First-principles data

NiSi2O5 [P1, triclinic] | r2SCAN+U | magnetization M 0.0 μ_B/atom
intermetallic HfTiMn3Al [R3m, rhombohedral] | r2SCAN meta-GGA | magnetization M 0.3 μ_B/atom
iridium oxide Ir5O8 [P-1, triclinic], nonmagnetic calculation | r2SCAN meta-GGA | mass per unit volume 12.64 g/cm³ | cohesive energy 5.19 eV per atom | electronic DOS g(EF) 0.452 per eV per atom
calcite-type aluminum orthoborate | diffusion Monte Carlo on cohesion (with LDA's fixed nodes) | atomisation energy per atom calculated with diffusion QMC 6.60 eV per atom
Sn3SbAs [C2/c, monoclinic] | r2SCAN+rVV10 | cell volume per atom 27 Å³/atom
SrCu2Sn2Bi4 [P21/m] | r2SCAN meta-GGA | cell volume per atom 28 Å³/atom
Mg8GeSi3O16 [P-4m2, tetragonal] | AFQMC on the volume (with the RPA's size correction) | AFQMC equilibrium volume 9.57 Å³/atom | relative AFQMC correction to the equilibrium volume 0.5 % | bulk modulus K calculated with AFQMC 204 GPa
zirconium tin oxide ZrSn2O6 [R-3m, rhombohedral] | r2SCAN+rVV10 | calculated Eg (direct) 2.34 eV
lanthanum yttrium magnesium oxide LaYMgO4 [Pnma, orthorhombic] | r2SCAN meta-GGA | magnetization M 0.0 μ_B/atom
bismuth cobalt oxide Bi2CoO5 [P1, triclinic], nonmagnetic calculation | r2SCAN+U+rVV10 | mass per unit volume 8.98 g/cm³
nickel vanadium oxide NiV11O18 [P1, triclinic] | HSE06 hybrid DFT | mass per unit volume 5.01 g/cm³ | formation energy with respect to competing phases 19 meV atom⁻¹
intermetallic MnGa4 (321) surface [Im-3m, cubic] | r2SCAN meta-GGA | E_vac − EF 4.3 eV
ScSn2SbS6 [Pc, monoclinic] | HSE06+D3 | magnetization M 0.0 μ_B/atom
intermetallic HfV [R-3m, rhombohedral] | r2SCAN meta-GGA | maximum magnetic moment on an individual atom 1.05 Bohr magnetons | spontaneous magnetization 0.05 T | magnitude of the spin polarisation P at the Fermi energy 3 %
Pt2NiIn [P4/mmm] | r2SCAN meta-GGA | mass per unit volume 15.43 g/cm³ | formation energy with respect to competing phases 40 meV atom⁻¹ | cohesive energy 4.97 eV per atom | electronic DOS g(EF) 0.52 per eV per atom
FeOBr (iron oxybromide) [P3m1, trigonal] | r2SCAN+U+rVV10 | cell volume per atom 17 Å³/atom